Computed values

rev-vdW-DF2 gives the reaction CH₃CH₂OH* + F* → CH₃CH₂O* + HF* on Mo(110) precovered with 10.7 F per nm² (surface cell area 1.12 nm²) (remark: this method missed its lab check on clean surfaces' barriers; the layer rearranges into a higher form than its reference, and a lower one may exist; the layer has a lower arrangement that the search missed) a reaction barrier referenced to the separately adsorbed reactants of 0.89 eV.
RPBE//rev-vdW-DF2 predicts that the reaction Rh(CH2CHCHCH2)(Cp)* + O* → Rh(CH2CHCCH2)(Cp)* + OH* on Rh(211) has a reaction barrier referenced to the separately adsorbed reactants of 1.44 eV.
optB88-vdW//rev-vdW-DF2 predicts that the reaction Ru(PhEt)(chd)* + O* → Ru(cyclo[C(CHCH3)CHCHCHCHCH])(chd)* + OH* on Ru(0001) precovered with 7.5 O per nm² (1.59 nm² cell, PhEt: ethylbenzene, chd: 1,3-cyclohexadiene) (remark: the same calculation in rev-vdW-DF2 missed its lab check on clean surfaces' barriers) has a reaction barrier referenced to the separately adsorbed reactants of 1.29 eV.
optB88-vdW//rev-vdW-DF2 predicts that the step in which adsorbed NH₃ and adsorbed O react to give adsorbed NH₂ and adsorbed OH on Ir(211) (remark: the same calculation in rev-vdW-DF2 missed its lab check; the barrier may be too low, as DFT didn't follow the whole path) has a reaction barrier referenced to the separately adsorbed reactants of 0.82 eV.
RPBE//rev-vdW-DF2 gives H* + TiCl₂* → HCl* + TiCl* on Al-terminated Al₃Ti(110) a reaction barrier referenced to the separately adsorbed reactants of 1.58 eV.
r²SCAN+rVV10//rev-vdW-DF2 gives Ta(CH₃CH(CH₂)CH₃)Br₄* + H* → TaBr₄* + CH₃CH(CH₃)CH₃* on the Al-terminated Al₃Ta(110) surface (remark: the same calculation in rev-vdW-DF2 missed its lab check) a reaction barrier referenced to the separately adsorbed reactants of 0.70 eV.
RPBE//rev-vdW-DF2 gives the reaction Ta(N(CH3)2)5* + H* → Ta(N(CH3)2)4* + HN(CH3)2* on Si-terminated TaSi2(10-12) (remark: the saddle is only one stage's, and another may be higher; DFT didn't follow the whole path) a reaction barrier referenced to the separately adsorbed reactants of 0.54 eV.
RPBE//rev-vdW-DF2 predicts that the reaction H2O* + O* → 2 OH* on Al/Rh-terminated RhAl(110) has a reaction barrier referenced to the separately adsorbed reactants of 0.40 eV.
r²SCAN+rVV10//rev-vdW-DF2 gives the reaction Al(CH3CH(CH2)CH3)3Cl* + Ni(tmeda)Cl* → Ni(CH3CH(CH2)CH3)(tmeda)Cl* + Al(CH3CH(CH2)CH3)2Cl* on Al/Ni-terminated NiAl(110) (tmeda: tetramethylethylenediamine) (remark: the same calculation in rev-vdW-DF2 missed its lab check; only an estimate, as no saddle converged; further bonds break past the saddle) a reaction barrier referenced to the separately adsorbed reactants of 2.21 eV.
optB88-vdW//rev-vdW-DF2 predicts that the reaction MoO2Cl2* + Si* → MoO2Cl* + SiCl* on Si-terminated tetragonal MoSi2(112) (remark: the same calculation in rev-vdW-DF2 missed its lab check; the surface itself rearranges) has a reaction barrier referenced to the separately adsorbed reactants of 0.65 eV.
optB88-vdW//rev-vdW-DF2 predicts that SiF* + H* → HF* + Si* on Mo₅Si₃ (110), Si-terminated surface (remark: the same calculation in rev-vdW-DF2 missed its lab check) has a reaction barrier referenced to the separately adsorbed reactants of 2.53 eV.
optB88-vdW//rev-vdW-DF2 predicts that the reaction iPr-amd* + O* → CH3CH(CH2)NC(CH3)NCH(CH3)CH3* + OH* on Co(0001) (iPr-amd: N,N'-diisopropylacetamidinate) (remark: the same calculation in rev-vdW-DF2 missed its lab check) has a reaction barrier referenced to the separately adsorbed reactants of 1.61 eV.
optB88-vdW//rev-vdW-DF2 predicts that the reaction of adsorbed Al(N(CH₃)₂) with adsorbed H to form adsorbed Al and adsorbed HN(CH₃)₂ on the Al/Ir-terminated IrAl(110) surface (remark: the same calculation in rev-vdW-DF2 missed its lab check; the saddle has no imaginary mode on a rigid slab; the saddle is only one stage's, and another may be higher; DFT didn't follow the whole path) has a reaction barrier referenced to the separately adsorbed reactants of 1.25 eV.
rev-vdW-DF2 predicts that the reaction Ni(tmeda)Cl2* + H* → Ni(tmeda)Cl* + HCl* on Ni/Si-terminated NiSi(111) (tmeda: tetramethylethylenediamine) (remark: this method missed its lab check; only an estimate, as no saddle converged; further bonds break past the saddle) has a reaction barrier referenced to the separately adsorbed reactants of 1.03 eV.
optB88-vdW//rev-vdW-DF2 predicts that the elementary step SiI* + H* → HI* + Si* on CoSi(100) with mixed Co/Si termination (remark: the same calculation in rev-vdW-DF2 missed its lab check; the saddle is mainly another motion than the bond's breaking; the top lies below the separated reactants or products) has a reaction barrier referenced to the separately adsorbed reactants of 1.15 eV.
RPBE//rev-vdW-DF2 gives the step in which adsorbed W(CH₃)F₅ and adsorbed H react to give adsorbed WF₅ and adsorbed CH₄ on W(110) (remark: only an estimate, as no saddle converged) a reaction barrier referenced to the separately adsorbed reactants of 0.07 eV.
optB88-vdW//rev-vdW-DF2 gives the reaction Ti(N(CH3)2)2Cl* + AlH(CH3)2Cl* → TiH(N(CH3)2)2Cl* + Al(CH3)2Cl* on Al-terminated γ-TiAl(110) (remark: the same calculation in rev-vdW-DF2 missed its lab check; a bond is so stretched that an adsorbate may be little more than its pieces; the barrier may be far too high, as the path may not begin at the reactant's lowest pose) a reaction barrier referenced to the separately adsorbed reactants of 0.70 eV.
r²SCAN+rVV10//rev-vdW-DF2 predicts that the step in which adsorbed CH₃C(O)O and adsorbed O react to give adsorbed CH₂C(O)O and adsorbed OH on Ni(111) (remark: the same calculation in rev-vdW-DF2 missed its lab check; the barrier may be too low, as DFT didn't follow the whole path) has a reaction barrier referenced to the separately adsorbed reactants of 1.24 eV.
r²SCAN+rVV10//rev-vdW-DF2 gives the Langmuir–Hinshelwood step RhH(PF₃)₄* + H* → Rh(PF₃)₄* + H₂* on the Si termination of RhSi(011) (structure type MnP, lattice constants b < a < c) (remark: the same calculation in rev-vdW-DF2 missed its lab check) a reaction barrier referenced to the separately adsorbed reactants of 0.45 eV.
rev-vdW-DF2 gives the reaction H2* + Cl* → HCl* + H* on Si/Ti-terminated C54-TiSi2(131) (axes a < b < c) (remark: this method missed its lab check; freeing the products takes more than this barrier; a reactant or product has no intact minimum) a reaction barrier referenced to the separately adsorbed reactants of 1.54 eV.
RPBE//rev-vdW-DF2 gives the reaction Hf(N(CH3)2)2(NH2)* + H* → Hf(N(CH3)2)(NH2)* + HN(CH3)2* on Hf/N-terminated HfN(100) (remark: the program warned about an electronic state; a lower minimum lies just before the saddle; only an estimate, as no saddle converged) a reaction barrier referenced to the separately adsorbed reactants of 1.04 eV.
RPBE//rev-vdW-DF2 predicts that the reaction acac* + O* → CH3C(O)CHC(CH2)O* + OH* on Pt(111) (acac: acetylacetonate) (remark: the barrier may be too low, as DFT didn't follow the whole path) has a reaction barrier referenced to the separately adsorbed reactants of 0.90 eV.
rev-vdW-DF2 gives the reaction Me-amd* + HCOOH* → HMe-amd* + HCOO* on Cu(111) (HMe-amd: N,N'-dimethylacetamidine, Me-amd: N,N'-dimethylacetamidinate) (remark: this method missed its lab check; the top lies below the separated reactants or products) a reaction barrier referenced to the separately adsorbed reactants of -0.01 eV.
optB88-vdW//rev-vdW-DF2 predicts that the Langmuir–Hinshelwood step NH* + O* → OH* + N* on Al/Sc-terminated Al₃Sc(111) (remark: the same calculation in rev-vdW-DF2 missed its lab check) has a reaction barrier referenced to the separately adsorbed reactants of 1.71 eV.